DFT results

m-ZrO2 by PBE (remark: doubtful: it includes the strain energy of another functional's geometry) → formation energy -3.45 eV/atom [experimental value: formation enthalpy = -1080 kJ/mol (monoclinic, 298 K)]